Computed values

Within rVV10, PbH3Br (Cmc21) (at 2.5 GPa) is found to have a conduction-band effective mass of 0.26 m_0.

β-acetonitrile (ethanenitrile) (P = 3 GPa) was studied in MN15-L, where its conduction-band effective mass equals 0.94 m_0.

RbCuC2 (P42/mmc) was studied in LDA (remark: doubtful: it relaxed to a cell whose proportions differ from the given one's by over 8%), where its conduction-band effective mass equals 0.33 m_0.

Within PBEsol, rhombohedral In$_{4}$GaN$_{5}$ (No. 166) (remark: doubtful: the gap is so narrow that the bands may be inverted) is found to have a conduction-band effective mass of 0.08 m_0.

Within r2SCAN, monoclinic Si$_{2}$GeC$_{3}$ (No. 8) ((100) biaxial strain, ε = -0.8%) (remark: doubtful) is found to have a conduction-band effective mass of 0.41 m_0.

monoclinic Sr$_{3}$CaCd$_{4}$O$_{8}$ (No. 6) (lattice parameters set to Sr$_{3}$CaZn$_{4}$O$_{8}$ values) was studied in r2SCAN, where its conduction-band effective mass equals 0.32 m_0.

orthorhombic Cs$_{3}$Na$_{6}$SbAs$_{2}$O$_{12}$ (No. 23) was studied in r2SCAN, where its conduction-band effective mass equals 0.53 m_0.

Within HSE06, t-zirconium(IV) oxide ([100]–[001] shear strain: +2.25%) is found to have a conduction-band effective mass of 0.79 m_0.

cubic Li$_{4}$HF$_{3}$ (No. 221) (-0.75% [111] uniaxial strain) was studied in LDA (remark: doubtful), where its conduction-band effective mass equals 1.32 m_0.

Within rVV10, monoclinic C$_{18}$H$_{8}$O$_{4}$ (No. 14) is found to have a conduction-band effective mass of 1.66 m_0.

Within r²SCAN+rVV10, orthorhombic FrRbMnF$_{5}$ (No. 47) (remark: doubtful) is found to have a conduction-band effective mass of 8.68 m_0.

hexagonal Cu$_{2}$InGaO$_{4}$ (No. 187) was studied in r2SCAN, where its conduction-band effective mass equals 0.52 m_0.

GeHf4C4Sn (I-4) was studied in MGGAC, where its conduction-band effective mass equals 1.33 m_0.

Within LDA, monoclinic C$_{7}$H$_{8}$S (No. 4) ((010) biaxial strain, ε = +2.4%) is found to have a conduction-band effective mass of 1.59 m_0.

cubic SiN$_{2}$ (No. 205) ((001) biaxial strain, ε = +1.2%) was studied in GFN1-xTB (tight binding) (remark: doubtful), where its conduction-band effective mass equals 1.89 m_0.

Within HISS, C4H10 (P21/c) (remark: doubtful) is found to have a conduction-band effective mass of 2.02 m_0.